According to r2SCAN, CoFeSi in #164 has an E_f of -0.3 eV/atom.

At the a test of r²SCAN+U+rVV10's magnetic order (no splitting calculated) level, VF3 in #227 shows a HSE06-calculated average altermagnetic (AM) splitting of opposite-spin bands of 0.000 eV.

According to r²SCAN+rVV10, Ca6N in #164 has an atomic volume of 33 Å^3/atom.

According to r²SCAN+U, MnCdCs2Cl6 in #123 has a mass density of 3.83 g/cm3 and a signed distance to the hull of all other phases (positive above) of 8 meV per atom.

According to r²SCAN+rVV10, Rb2(OH)2·H2O in #1 has an E_f of -1.4 eV/atom.

At the HSE06 level, PbCa2 in #225 shows a calculated smallest valence-to-conduction band separation at the same k-point of 1.20 eV. When PbCa2 (PbCl2 type, Pnma) is measured, the band gap is 0.46 eV.

According to r2SCAN, K3Cu3MnF12 in C2/c has a net spin moment of 0.0 μB per atom.

According to r²SCAN+rVV10, Li2CdCl4 in Imma has a calculated smallest valence-to-conduction band separation at the same k-point of 4.37 eV.

According to r²SCAN+rVV10, TlCsF2 in #11 has an E_f of -2.4 eV/atom.

At the r²SCAN+D4 level, Bi2O3 in #62 shows an E_f of -1.3 eV/atom. Experimentally, Bi2O3 (P21/c) has a formation enthalpy of -573.9 kJ/mol, or -1.19 eV/atom.

According to an optimally tuned hybrid (PBE-based, with a spin-orbit correction), In3AlN4 in Pmn21 has a calculated optimally tuned hybrid-functional separation between the lowest direct gap and the fundamental gap of 0.00 eV.

According to r²SCAN+D4, POF3 in Pnma has a mass density of 2.22 g/cm3 and a signed distance to the hull of all other phases (positive above) of 30 meV per atom. As measured, POF3 (phase not stated) has a density of 1.7 g/cm³ (at the melting point).